First-principles data

InGaZnO4 in a low-density amorphous state at 5.24 g/cm³, O atom (neighbours Ga at 2.05 Å (which has 5 O), In at 2.16 Å (5 O), In at 2.21 Å (4 O), In at 2.23 Å (5 O); 2.44 Å from the defect) at an O vacancy (charge 0; the missing O was bonded to 2 In and 1 Ga; nearest metals In at 2.4 Å, In at 2.5 Å, Ga at 3.1 Å, Ga at 3.4 Å and In at 3.5 Å), broadening = 1 eV, energy calibrated to expt. ZnO peak
functional: LAK with a full core hole on r2SCAN geometries
remark: such values missed their lab check; a learned potential made the glass
O K-edge absorption onset at a cross section of 0.25 Mb: 531.78 eV
intensity-weighted mean energy of the O K-edge absorption (528–548 eV): 538.25 eV
O K-edge XAS peak position (1st of 3 peaks): 533.6 eV
position of the 2nd of 3 oxygen K-edge absorption peaks: 537.0 eV
O K-edge XAS peak energy E_peak (3rd of 3): 542.2 eV

a-Ga-Zn-O (cation ratio Ga:Zn = 1:1), O atom (of a hydroxyl; neighbours Ga at 1.86 Å (which has 4 O), Zn at 1.95 Å (4 O); H at 0.973 Å; 0.97 Å from the defect) at interstitial H (charge +1; as a hydroxyl; nearest metals Ga at 2.4 Å, Zn at 2.6 Å, Zn at 2.9 Å, Ga at 3.2 Å and Zn at 3.2 Å), broadening = 1 eV, energy calibrated to expt. ZnO peak
functional: r2SCAN with a full core hole
remark: such values missed their lab check; a learned potential made the glass; includes a lasting rearrangement of the glass
O K-edge absorption onset at a cross section of 0.25 Mb: 534.40 eV
intensity-weighted mean energy of the O K-edge absorption (528–548 eV): 539.54 eV
O K-edge XAS peak position (1st of 2 peaks): 537.6 eV
position of the 2nd of 2 oxygen K-edge absorption peaks: 546.0 eV

amorphous In-Zn oxide (In:Zn = 5:1), O atom (neighbours In at 2.17 Å (which has 6 O), In at 2.18 Å (4 O), In at 2.21 Å (6 O), In at 2.25 Å (5 O); 2.41 Å from the defect) at an O vacancy (charge 0; the missing O was bonded to 4 In; nearest metals In at 1.9 Å, In at 1.9 Å, In at 2.3 Å, In at 2.4 Å and In at 3.8 Å), 1 eV broadening, energy scale calibrated to ZnO's measured peak
functional: r2SCAN with half a core hole
remark: such values missed their lab check; a learned potential made the glass; it may ionize in a larger cell
O K-edge absorption onset at a cross section of 0.25 Mb: 531.03 eV
intensity-weighted mean energy of the O K-edge absorption (528–548 eV): 537.96 eV
O K-edge XAS peak position (1st of 2 peaks): 534.3 eV
position of the 2nd of 2 oxygen K-edge absorption peaks: 537.4 eV

a-In-Zn-O (cation ratio In:Zn = 2:1), O atom (neighbours In at 2.07 Å (which has 5 O), In at 2.19 Å (6 O), In at 2.29 Å (6 O), In at 2.40 Å (6 O)), melt-quench model no. 5, without defects, 1 eV smearing, energy calibration from the experimental ZnO peak position
functional: r2SCAN with a full core hole
remark: such values missed their lab check; a learned potential made the glass
O K-edge absorption onset at a cross section of 0.25 Mb: 530.64 eV
intensity-weighted mean energy of the O K-edge absorption (528–548 eV): 538.14 eV
O K-edge XAS peak position (1st of 2 peaks): 533.0 eV
position of the 2nd of 2 oxygen K-edge absorption peaks: 538.0 eV

a-In-Ga-O (cation ratio In:Ga = 2:1), O atom (neighbours Ga at 1.86 Å (which has 4 O), In at 2.16 Å (6 O), In at 2.16 Å (6 O)), sample from quench run 1, no defects, structurally rearranged to lower energy, line broadening of 1 eV, absolute energy scale set by the measured peak of ZnO
functional: r2SCAN with a full core hole
remark: such values missed their lab check; a learned potential made the glass
O K-edge absorption onset at a cross section of 0.25 Mb: 531.44 eV
intensity-weighted mean energy of the O K-edge absorption (528–548 eV): 538.79 eV
O K-edge XAS peak position (1st of 5 peaks): 533.1 eV
position of the 2nd of 5 oxygen K-edge absorption peaks: 538.0 eV
O K-edge XAS peak energy E_peak (3rd of 5): 541.0 eV
X-ray absorption peak energy Ep (O K edge, 4th of 5 peaks): 543.7 eV

amorphous In-Ga-Zn oxide (In:Ga:Zn = 2:1:3), O atom (neighbours Ga at 1.85 Å (which has 4 O), Zn at 1.99 Å (4 O), Zn at 2.05 Å (4 O), Zn at 2.06 Å (4 O)), defect-free, quenched sample 3, 1 eV broadening, energy scale calibrated to ZnO's measured peak
functional: r2SCAN with a full core hole
remark: such values missed their lab check; a learned potential made the glass
O K-edge absorption onset at a cross section of 0.25 Mb: 532.78 eV
intensity-weighted mean energy of the O K-edge absorption (528–548 eV): 538.36 eV
O K-edge XAS peak position (1st of 2 peaks): 535.6 eV
position of the 2nd of 2 oxygen K-edge absorption peaks: 537.5 eV

amorphous In-Ga-Zn oxide (In:Ga:Zn = 1:1:4), O atom (neighbours Ga at 1.81 Å (which has 4 O), Zn at 1.95 Å (4 O), Zn at 1.95 Å (4 O)), defect-free, quenched sample 5, 1 eV broadening, energy scale calibrated to ZnO's measured peak
functional: r2SCAN with half a core hole
remark: such values missed their lab check; a learned potential made the glass
O K-edge absorption onset at a cross section of 0.25 Mb: 532.19 eV
intensity-weighted mean energy of the O K-edge absorption (528–548 eV): 538.83 eV
O K-edge XAS peak position (1st of 2 peaks): 536.8 eV
position of the 2nd of 2 oxygen K-edge absorption peaks: 542.2 eV

a-In-Ga-O (cation ratio In:Ga = 1:2), O atom (neighbours Ga at 1.84 Å (which has 4 O), Ga at 1.89 Å (5 O), Ga at 2.11 Å (5 O)), melt-quench model no. 7, without defects, 1 eV smearing, energy calibration from the experimental ZnO peak position
functional: r2SCAN with a full core hole
remark: such values missed their lab check; a learned potential made the glass
O K-edge absorption onset at a cross section of 0.25 Mb: 532.56 eV
intensity-weighted mean energy of the O K-edge absorption (528–548 eV): 538.74 eV
O K-edge XAS peak position (1st of 3 peaks): 534.7 eV
position of the 2nd of 3 oxygen K-edge absorption peaks: 537.1 eV
O K-edge XAS peak energy E_peak (3rd of 3): 546.2 eV

a-In-Ga-O (cation ratio In:Ga = 1:5), O atom (neighbours Ga at 1.81 Å (which has 4 O), In at 2.15 Å (6 O), In at 2.15 Å (6 O)), melt-quench model no. 5, without defects, 1 eV smearing, energy calibration from the experimental ZnO peak position
functional: r2SCAN with half a core hole
remark: such values missed their lab check; a learned potential made the glass
O K-edge absorption onset at a cross section of 0.25 Mb: 532.23 eV
intensity-weighted mean energy of the O K-edge absorption (528–548 eV): 538.65 eV
O K-edge XAS peak position (1st of 3 peaks): 533.7 eV
position of the 2nd of 3 oxygen K-edge absorption peaks: 535.9 eV
O K-edge XAS peak energy E_peak (3rd of 3): 539.8 eV

amorphous In-Ga-Zn-O (In:Ga:Zn = 2:1:2), O atom (of those within 4 Å) whose 1s level changes most at an O vacancy (charge +2)
functional: r2SCAN with a full core hole
remark: such values missed their lab check; a learned potential made the glass; some sites include a lasting rearrangement of the glass
31-site average of the O K-shell photoabsorption threshold Eth (0.25 Mb crossing, 1 eV smearing, calibrated to the experimental ZnO peak position): 531.70 eV
minimum O K-edge absorption onset over 31 sites (cross-section threshold 0.25 Mb, 1 eV broadening, calibrated to the measured ZnO peak): 530.20 eV
highest O K-edge XAS onset energy among 31 sites (at a cross section of 0.25 Mb, broadened by 1 eV, aligned to the experimental ZnO peak): 532.44 eV
1σ scatter of the O K-edge XAS onset over 31 sites: 0.49 eV
O K-edge XANES onset at 0.25 Mb (mean of the 3 sites with 2 In and 1 Ga nearest neighbours, broadened by 1 eV, energy scale aligned to the measured ZnO peak): 531.50 eV
photon energy at which the O K-edge absorption cross-section rises to 0.25 Mb (mean of the 5 sites where the absorber is bonded to 2 In, 1 Ga and 1 Zn, 1 eV broadening, calibrated on the experimental ZnO peak): 531.96 eV

a-Ga-Zn-O (cation ratio Ga:Zn = 2:1), mean spectrum of 8 random O atoms, melt-quench model no. 6, without defects, 1 eV smearing, energy calibration from the experimental ZnO peak position
functional: LAK with a full core hole on r2SCAN geometries
remark: such values missed their lab check; a learned potential made the glass
O K-edge absorption onset at a cross section of 0.25 Mb: 532.65 eV
intensity-weighted mean energy of the O K-edge absorption (528–548 eV): 538.76 eV
O K-edge absorption peak energy (single peak): 534.8 eV

amorphous In-Zn oxide (In:Zn = 1:5), O atom (neighbours Zn at 1.95 Å (which has 4 O), Zn at 2.03 Å (4 O), Zn at 2.16 Å (4 O), In at 2.25 Å (6 O)), defect-free, quenched sample 3, 1 eV broadening, energy scale calibrated to ZnO's measured peak
functional: LAK with a full core hole on r2SCAN geometries
remark: such values missed their lab check; a learned potential made the glass
O K-edge absorption onset at a cross section of 0.25 Mb: 531.61 eV
intensity-weighted mean energy of the O K-edge absorption (528–548 eV): 537.90 eV
O K-edge XAS peak position (1st of 3 peaks): 533.5 eV
position of the 2nd of 3 oxygen K-edge absorption peaks: 536.6 eV
O K-edge XAS peak energy E_peak (3rd of 3): 543.0 eV

amorphous In-Ga-Zn-O (In:Ga:Zn = 3:2:1), O atom (neighbours Ga at 1.84 Å (which has 4 O), Ga at 1.88 Å (4 O), Zn at 2.00 Å (5 O)), melt-quench model no. 8, without defects, 1 eV smearing, energy calibration from the experimental ZnO peak position
functional: LAK with a full core hole on r2SCAN geometries
remark: such values missed their lab check; a learned potential made the glass
O K-edge absorption onset at a cross section of 0.25 Mb: 532.60 eV
intensity-weighted mean energy of the O K-edge absorption (528–548 eV): 538.68 eV
O K-edge XAS peak position (1st of 3 peaks): 534.5 eV
position of the 2nd of 3 oxygen K-edge absorption peaks: 537.6 eV
O K-edge XAS peak energy E_peak (3rd of 3): 542.6 eV

amorphous In-Ga-Zn-O (In:Ga:Zn = 4:2:3), O atom (neighbours Zn at 1.96 Å (which has 4 O), In at 2.02 Å (5 O), In at 2.08 Å (5 O)), melt-quench model no. 5, without defects, 1 eV smearing, energy calibration from the experimental ZnO peak position
functional: r2SCAN with a full core hole
remark: such values missed their lab check; a learned potential made the glass
O K-edge absorption onset at a cross section of 0.25 Mb: 530.87 eV
intensity-weighted mean energy of the O K-edge absorption (528–548 eV): 538.49 eV
O K-edge XAS peak position (1st of 4 peaks): 532.8 eV
position of the 2nd of 4 oxygen K-edge absorption peaks: 534.9 eV
O K-edge XAS peak energy E_peak (3rd of 4): 537.3 eV
X-ray absorption peak energy Ep (O K edge, 4th of 4 peaks): 540.5 eV

amorphous Ga-Zn oxide (Ga:Zn = 1:5), O atom (neighbours Zn at 1.98 Å (which has 4 O), Zn at 2.00 Å (4 O), Zn at 2.03 Å (4 O), Zn at 2.04 Å (4 O)), defect-free, quenched sample 4, 1 eV broadening, energy scale calibrated to ZnO's measured peak
functional: r2SCAN with a full core hole
remark: such values missed their lab check; a learned potential made the glass
O K-edge absorption onset at a cross section of 0.25 Mb: 532.11 eV
intensity-weighted mean energy of the O K-edge absorption (528–548 eV): 538.35 eV
O K-edge XAS peak position (1st of 4 peaks): 534.8 eV
position of the 2nd of 4 oxygen K-edge absorption peaks: 537.1 eV
O K-edge XAS peak energy E_peak (3rd of 4): 542.8 eV
X-ray absorption peak energy Ep (O K edge, 4th of 4 peaks): 545.4 eV

amorphous In-Ga-Zn oxide (In:Ga:Zn = 2:3:1), O atom (neighbours Ga at 1.81 Å (which has 4 O), Ga at 1.87 Å (4 O), Zn at 1.92 Å (4 O); 2.65 Å from the defect) at an O vacancy (charge 0; the missing O was bonded to 1 In, 2 Ga and 1 Zn; nearest metals In at 1.6 Å, Ga at 1.7 Å, Ga at 2.3 Å, Zn at 2.8 Å and Ga at 3.4 Å), 1 eV broadening, energy scale calibrated to ZnO's measured peak
functional: LAK with a full core hole on r2SCAN geometries
remark: such values missed their lab check; a learned potential made the glass
O K-edge absorption onset at a cross section of 0.25 Mb: 532.38 eV
intensity-weighted mean energy of the O K-edge absorption (528–548 eV): 538.76 eV
O K-edge XAS peak position (1st of 4 peaks): 534.7 eV
position of the 2nd of 4 oxygen K-edge absorption peaks: 536.5 eV
O K-edge XAS peak energy E_peak (3rd of 4): 539.1 eV
X-ray absorption peak energy Ep (O K edge, 4th of 4 peaks): 546.3 eV

amorphous Ga-Zn oxide (Ga:Zn = 1:2), O atom (neighbours Ga at 1.87 Å (which has 4 O), Ga at 1.91 Å (4 O), Ga at 2.01 Å (5 O), Zn at 2.37 Å (4 O); 2.94 Å from the defect) at an O vacancy (charge 0; the missing O was bonded to 1 Ga and 2 Zn; nearest metals Ga at 1.5 Å, Zn at 1.5 Å, Zn at 1.9 Å, Ga at 3.0 Å and Zn at 3.3 Å), 1 eV broadening, energy scale calibrated to ZnO's measured peak
functional: LAK with a full core hole on r2SCAN geometries
remark: such values missed their lab check; a learned potential made the glass
O K-edge absorption onset at a cross section of 0.25 Mb: 532.78 eV
intensity-weighted mean energy of the O K-edge absorption (528–548 eV): 538.89 eV
O K-edge XAS peak position (1st of 3 peaks): 534.9 eV
position of the 2nd of 3 oxygen K-edge absorption peaks: 537.8 eV
O K-edge XAS peak energy E_peak (3rd of 3): 543.6 eV

a-In-Zn-O (cation ratio In:Zn = 1:2), O atom (neighbours Zn at 2.02 Å (which has 5 O), Zn at 2.06 Å (4 O), In at 2.38 Å (6 O), In at 2.41 Å (6 O), In at 2.42 Å (6 O)), melt-quench model no. 4, without defects, 1 eV smearing, energy calibration from the experimental ZnO peak position
functional: r2SCAN with a full core hole
remark: such values missed their lab check; a learned potential made the glass
O K-edge absorption onset at a cross section of 0.25 Mb: 531.66 eV
intensity-weighted mean energy of the O K-edge absorption (528–548 eV): 537.88 eV
O K-edge XAS peak position (1st of 2 peaks): 533.8 eV
position of the 2nd of 2 oxygen K-edge absorption peaks: 537.8 eV

amorphous Ga-Zn oxide (Ga:Zn = 5:1), O atom (neighbours Ga at 1.88 Å (which has 4 O), Ga at 1.98 Å (4 O), Zn at 2.00 Å (4 O)), defect-free, quenched sample 8, 1 eV broadening, energy scale calibrated to ZnO's measured peak
functional: r2SCAN with a full core hole
remark: such values missed their lab check; a learned potential made the glass
O K-edge absorption onset at a cross section of 0.25 Mb: 532.47 eV
intensity-weighted mean energy of the O K-edge absorption (528–548 eV): 538.53 eV
O K-edge XAS peak position (1st of 3 peaks): 534.2 eV
position of the 2nd of 3 oxygen K-edge absorption peaks: 538.5 eV
O K-edge XAS peak energy E_peak (3rd of 3): 543.7 eV

amorphous In-Ga-Zn oxide (In:Ga:Zn = 2:1:1), O atom (neighbours In at 2.08 Å (which has 6 O), In at 2.09 Å (6 O), In at 2.16 Å (6 O)), defect-free, quenched sample 8, 1 eV broadening, energy scale calibrated to ZnO's measured peak
functional: r2SCAN with half a core hole
remark: such values missed their lab check; a learned potential made the glass
O K-edge absorption onset at a cross section of 0.25 Mb: 531.27 eV
intensity-weighted mean energy of the O K-edge absorption (528–548 eV): 538.19 eV
O K-edge XAS peak position (1st of 2 peaks): 533.2 eV
position of the 2nd of 2 oxygen K-edge absorption peaks: 540.2 eV

amorphous In-Ga-Zn oxide (In:Ga:Zn = 3:1:1), mean spectrum of 8 random O atoms, defect-free, quenched sample 5, 1 eV broadening, energy scale calibrated to ZnO's measured peak
functional: r2SCAN with half a core hole
remark: such values missed their lab check; a learned potential made the glass
O K-edge absorption onset at a cross section of 0.25 Mb: 531.55 eV
intensity-weighted mean energy of the O K-edge absorption (528–548 eV): 538.57 eV
O K-edge XAS peak position (1st of 2 peaks): 534.6 eV
position of the 2nd of 2 oxygen K-edge absorption peaks: 537.9 eV

amorphous In-Ga oxide (In:Ga = 3:1), O atom (neighbours In at 2.19 Å (which has 6 O), In at 2.23 Å (6 O), In at 2.29 Å (6 O), In at 2.36 Å (6 O)), defect-free, quenched sample 6, 1 eV broadening, energy scale calibrated to ZnO's measured peak
functional: r2SCAN with a full core hole
remark: such values missed their lab check; a learned potential made the glass
O K-edge absorption onset at a cross section of 0.25 Mb: 531.11 eV
intensity-weighted mean energy of the O K-edge absorption (528–548 eV): 538.05 eV
O K-edge XAS peak position (1st of 4 peaks): 532.5 eV
position of the 2nd of 4 oxygen K-edge absorption peaks: 538.7 eV
O K-edge XAS peak energy E_peak (3rd of 4): 542.4 eV
X-ray absorption peak energy Ep (O K edge, 4th of 4 peaks): 545.1 eV

amorphous In2O3 (a-In2O3), O atom (neighbours In at 2.11 Å (which has 6 O), In at 2.11 Å (6 O), In at 2.27 Å (6 O), In at 2.64 Å (6 O)), melt-quench model no. 5, without defects, 1 eV smearing, energy calibration from the experimental ZnO peak position
functional: LAK with a full core hole on r2SCAN geometries
remark: such values missed their lab check; a learned potential made the glass
O K-edge absorption onset at a cross section of 0.25 Mb: 531.15 eV
intensity-weighted mean energy of the O K-edge absorption (528–548 eV): 538.11 eV
O K-edge XAS peak position (1st of 4 peaks): 532.8 eV
position of the 2nd of 4 oxygen K-edge absorption peaks: 535.6 eV
O K-edge XAS peak energy E_peak (3rd of 4): 539.7 eV
X-ray absorption peak energy Ep (O K edge, 4th of 4 peaks): 543.5 eV

amorphous Ga2O3 (a-Ga2O3), O atom (neighbours Ga at 1.92 Å (which has 4 O), Ga at 2.00 Å (4 O), Ga at 2.01 Å (5 O), Ga at 2.34 Å (5 O); 2.07 Å from the defect) at an O vacancy (charge +2; the missing O was bonded to 3 Ga; nearest metals Ga at 1.7 Å, Ga at 2.1 Å, Ga at 2.8 Å, Ga at 3.1 Å and Ga at 3.6 Å), broadening = 1 eV, energy calibrated to expt. ZnO peak
functional: r2SCAN with a full core hole
remark: such values missed their lab check; a learned potential made the glass; includes a lasting rearrangement of the glass
O K-edge absorption onset at a cross section of 0.25 Mb: 532.53 eV
intensity-weighted mean energy of the O K-edge absorption (528–548 eV): 538.31 eV
O K-edge XAS peak position (1st of 2 peaks): 533.8 eV
position of the 2nd of 2 oxygen K-edge absorption peaks: 538.3 eV

amorphous In-Ga-Zn oxide (In:Ga:Zn = 1:4:1), O atom (neighbours Ga at 1.85 Å (which has 4 O), Ga at 1.86 Å (4 O), Ga at 1.97 Å (5 O)), defect-free, quenched sample 2, 1 eV broadening, energy scale calibrated to ZnO's measured peak
functional: LAK with a full core hole on r2SCAN geometries
remark: such values missed their lab check; a learned potential made the glass
O K-edge absorption onset at a cross section of 0.25 Mb: 532.18 eV
intensity-weighted mean energy of the O K-edge absorption (528–548 eV): 538.96 eV
O K-edge XAS peak position (1st of 3 peaks): 534.9 eV
position of the 2nd of 3 oxygen K-edge absorption peaks: 539.0 eV
O K-edge XAS peak energy E_peak (3rd of 3): 541.3 eV